Computed values

We ran DD-PBE0 on HSE06 geometries on As_Al in alpha-alumina in R-3c, #167 (charge -3, spin 1/2, about C1 symmetry, nucleus: Al with 6 O at 1.85 to 2.02 Å, 2.67 Å from the atom with the most spin) (remark: this charge is never the stable one; the sign means little, as η is near 1) and found that its ²⁷Al quadrupolar coupling constant is 3.58 MHz.